Computed values

According to r2SCAN, Ti4Rh8Ni3Pd in I4/mmm has a density of 10.01 g/cm³, a mean distance to the nearest neighbour of 2.614 Å, a lattice constant a of 7.688 Å, a lattice constant c of 7.284 Å, a mean distance from Ni to its 12 nearest neighbours of 2.660 Å and a mean distance from Pd to its 12 nearest neighbours of 2.705 Å.
At the HSE06 level, Rb6TaNbSe6Te2 in Cm shows a density of 4.027 g/cm³, a mean distance to the nearest neighbour of 2.818 Å, a lattice constant a of 13.13 Å, a lattice constant b of 10.85 Å, a lattice constant c of 8.772 Å and a β of the conventional cell of 90.03 °.
At the r2SCAN level, Mg5Pb3S4Se2Te2 in I4mm shows a density of 5.465 g/cm³, a mean distance to the nearest neighbour of 2.751 Å, a lattice constant a of 5.859 Å, a lattice constant c of 22.74 Å, a mean distance from Pb to its 6 nearest neighbours of 2.918 Å and a mean distance from Mg to its 6 nearest neighbours of 2.895 Å.
According to HSE06, Ir4BiSb3Se4 in R3 has a density of 11.46 g/cm³, a mean distance to the nearest neighbour of 2.560 Å, a lattice constant a of 8.820 Å, a lattice constant c of 10.70 Å, a mean distance from Bi to its 4 nearest neighbours of 2.668 Å and a mean distance from Sb to its 4 nearest neighbours of 2.610 Å.
According to HSE06, MgAlGaSnAs4 in I-4 has a density of 4.476 g/cm³, a mean distance to the nearest neighbour of 2.504 Å, a lattice constant a of 5.842 Å, a lattice constant c of 11.73 Å, a mean distance from Ga to its 4 nearest neighbours of 2.482 Å and a mean distance from Al to its 4 nearest neighbours of 2.475 Å.
According to PBEsol, BaRuO3 in Imma has a density of 7.559 g/cm³, a mean distance to the nearest neighbour of 2.151 Å, a lattice constant a of 5.629 Å, a lattice constant b of 7.946 Å, a lattice constant c of 5.627 Å and a mean distance from Ba to its 8 nearest neighbours of 2.809 Å.
According to HSE06, PtF4 in I41md has a density of 6.747 g/cm³, a lattice constant c of 5.958 Å and a mean distance from Pt to its 6 nearest neighbours of 1.960 Å. Experiment gives PtF4 (Fdd2) a density of 7.08 g/cm³.
According to HSE06, Ba4As2Se in Fd-3m has a density of 4.047 g/cm³, a mean distance to the nearest neighbour of 3.247 Å, a lattice constant a of 13.67 Å and a mean distance from Se to its 4 nearest neighbours of 3.240 Å.
According to r2SCAN, Cd5STeSe3 in Cm has a density of 6.755 g/cm³, a mean distance to the nearest neighbour of 2.753 Å, a lattice constant a of 12.79 Å, a lattice constant b of 5.746 Å, a lattice constant c of 9.056 Å and a β of the conventional cell of 134.9 °.
At the r2SCAN level, CaMg4NbO6 in C2/m shows a density of 4.305 g/cm³, a mean distance to the nearest neighbour of 2.066 Å, a lattice constant a of 5.324 Å, a lattice constant b of 9.490 Å, a lattice constant c of 5.336 Å and a β of the conventional cell of 111.0 °.
At the rVV10 level, Ge4Te3Se in R-3m shows a density of 5.388 g/cm³, a mean distance to the nearest neighbour of 2.713 Å, a lattice constant a of 8.117 Å, a lattice constant c of 24.38 Å, a mean distance from Te to its 3 nearest neighbours of 2.804 Å and a mean distance from Se to its 3 nearest neighbours of 2.635 Å.
According to r2SCAN, PdPtNi6B4 in Amm2 has a density of 10.18 g/cm³, a mean distance to the nearest neighbour of 2.145 Å, a lattice constant a of 4.410 Å, a lattice constant b of 7.193 Å, a lattice constant c of 7.169 Å and a mean distance from Pd to its 15 nearest neighbours of 2.539 Å.
According to r2SCAN, Ca4PdAu3Al4Ge4 in R3m has a density of 6.106 g/cm³, a mean distance to the nearest neighbour of 2.696 Å, a lattice constant a of 8.590 Å, a lattice constant c of 16.04 Å, a mean distance from Pd to its 6 nearest neighbours of 2.582 Å and a mean distance from Au to its 6 nearest neighbours of 2.683 Å.
At the r2SCAN level, Ru2Ge in Pnma shows a density of 11.04 g/cm³, a mean distance to the nearest neighbour of 2.500 Å, a lattice constant a of 5.355 Å, a lattice constant b of 4.105 Å, a lattice constant c of 7.523 Å and a mean distance from Ge to its 10 nearest neighbours of 2.634 Å.
At the r2SCAN level, Ra2IBr7 in P1 shows a density of 5.070 g/cm³, a mean distance to the nearest neighbour of 2.898 Å, a lattice constant a of 5.545 Å, a lattice constant b of 8.331 Å, a lattice constant c of 8.740 Å and a mean distance from I to its nearest neighbour of 2.608 Å.
At the PBEsol level, MnRe3Au4Ga8 in Fmm2 shows a density of 12.95 g/cm³, a mean distance to the nearest neighbour of 2.577 Å, a lattice constant a of 5.630 Å, a lattice constant b of 13.15 Å, a lattice constant c of 13.57 Å and a mean distance from Mn to its 12 nearest neighbours of 2.728 Å.
At the r2SCAN level, WMo2Ga in P42/mmc shows a density of 12.22 g/cm³, a mean distance to the nearest neighbour of 2.542 Å, a lattice constant a of 4.927 Å, a lattice constant c of 4.988 Å and a mean distance from Ga to its 12 nearest neighbours of 2.766 Å.
According to r2SCAN, Ti6VFe2Pt3N3 in C2/m has a density of 9.202 g/cm³, a mean distance to the nearest neighbour of 2.138 Å, a lattice constant a of 9.636 Å, a lattice constant b of 5.820 Å, a lattice constant c of 6.948 Å and a β of the conventional cell of 94.01 °.
According to HSE06, Sn3Mg2Se2Te3 in Immm has a density of 5.632 g/cm³, a mean distance to the nearest neighbour of 2.903 Å, a lattice constant a of 4.210 Å, a lattice constant b of 6.194 Å, a lattice constant c of 21.38 Å and a mean distance from Sn to its 6 nearest neighbours of 3.107 Å.
According to r2SCAN, NbMoW12Al2 in C2/m has a density of 16.04 g/cm³, a mean distance to the nearest neighbour of 2.710 Å, a lattice constant a of 14.83 Å, a lattice constant b of 4.476 Å, a lattice constant c of 7.756 Å and a β of the conventional cell of 100.0 °.
At the r2SCAN+D3(BJ) level, Zr2Pt2S6TeSe in Cm shows a density of 6.057 g/cm³, a mean distance to the nearest neighbour of 2.516 Å, a lattice constant a of 23.63 Å, a lattice constant b of 3.677 Å, a lattice constant c of 6.367 Å and a β of the conventional cell of 105.6 °.
At the r2SCAN level, Cd3HgS4 in Amm2 shows a density of 5.135 g/cm³, a mean distance to the nearest neighbour of 2.518 Å, a lattice constant a of 4.212 Å, a lattice constant b of 10.08 Å, a lattice constant c of 10.15 Å and a mean distance from Hg to its 4 nearest neighbours of 2.576 Å.
According to r2SCAN, Mo3GaB3 in Imm2 has a density of 8.111 g/cm³, a mean distance to the nearest neighbour of 2.158 Å, a lattice constant a of 3.065 Å, a lattice constant b of 3.097 Å, a lattice constant c of 16.82 Å and a mean distance from B to its 2 nearest neighbours of 1.962 Å.
According to r2SCAN, Pd3Ni3Ag2AuIn6 in R3 has a density of 9.801 g/cm³, a mean distance to the nearest neighbour of 2.648 Å, a lattice constant a of 7.567 Å, a lattice constant c of 16.37 Å, a mean distance from Au to its 11 nearest neighbours of 2.871 Å and a mean distance from Ag to its 11 nearest neighbours of 2.875 Å.
At the r2SCAN level, CuAuAgIn2Sn in Pmm2 shows a density of 9.198 g/cm³, a mean distance to the nearest neighbour of 2.718 Å, a mean distance from Au to its 8 nearest neighbours of 2.815 Å and a mean distance from Cu to its 8 nearest neighbours of 2.706 Å.
At the r2SCAN level, CuAuAg7 in P312 shows a density of 11.22 g/cm³, a mean distance to the nearest neighbour of 2.839 Å, a lattice constant a of 4.963 Å, a lattice constant c of 7.044 Å, a mean distance from Au to its 12 nearest neighbours of 2.863 Å and a mean distance from Cu to its 12 nearest neighbours of 2.854 Å.
At the PBEsol level, Na4Zn2FeCuF12 in Cm shows a density of 4.089 g/cm³, a mean distance to the nearest neighbour of 2.063 Å, a lattice constant a of 10.10 Å, a lattice constant b of 3.039 Å, a lattice constant c of 15.08 Å and a β of the conventional cell of 90.10 °.
According to PBEsol, K2Ge2F4ICl in Pm has a density of 3.033 g/cm³, a mean distance to the nearest neighbour of 2.177 Å, a lattice constant a of 5.957 Å, a lattice constant b of 6.112 Å, a lattice constant c of 7.328 Å and a β of the conventional cell of 108.6 °.
According to HSE06, Na4Zn2TiSnS2Se6 in Cm has a density of 3.846 g/cm³, a mean distance to the nearest neighbour of 2.521 Å, a lattice constant a of 13.71 Å, a lattice constant b of 7.991 Å, a lattice constant c of 7.591 Å and a β of the conventional cell of 105.6 °.
According to r2SCAN, Cr6PdRh in Pm-3 has a density of 8.828 g/cm³, a mean distance to the nearest neighbour of 2.246 Å, a mean distance from Rh to its 12 nearest neighbours of 2.541 Å and a mean distance from Pd to its 12 nearest neighbours of 2.617 Å.
At the r2SCAN level, Hf5TiNi4Zn2 in I4/mmm shows a density of 11.32 g/cm³, a mean distance to the nearest neighbour of 2.717 Å, a lattice constant a of 4.457 Å, a lattice constant c of 19.28 Å, a mean distance from Ti to its 14 nearest neighbours of 2.862 Å and a mean distance from Hf to its 14 nearest neighbours of 2.944 Å.
According to r2SCAN, Zn3Cd3B2P2O14 in P1 has a density of 4.830 g/cm³, a mean distance to the nearest neighbour of 1.627 Å, a lattice constant a of 4.969 Å, a lattice constant b of 8.226 Å, a lattice constant c of 8.387 Å and a mean distance from Zn to its 4 nearest neighbours of 2.043 Å.